Simulation summary

Ni₂SrBaO₆ in P6̄m2 by r²SCAN+rVV10 → enthalpy of formation -2.0 eV/atom